DFT results

OH⁻-mediated Al–N bond scission in the AlN model cluster Al(OH)F(H2O)-NHAl(OH)2(H2O) in water (3 additional explicit water molecules, 1 M etchant, hydrolysis) was studied in ωB97M-V/C-PCM//B3LYP-D4 (remark: this method missed its lab check; includes the metal's uptake of water; the metal may hold too few waters; forms with a further bridge, which can be much lower, were left out), where its Gibbs energy of the reactant complex relative to the separated reactants (25 °C) equals -68.5 kJ/mol, its Gibbs energy of the transition state relative to the separated reactants (Al-N breaks, 25 °C) equals -33.6 kJ/mol and its Gibbs energy of the product complex relative to the separated reactants (25 °C) equals -115.5 kJ/mol.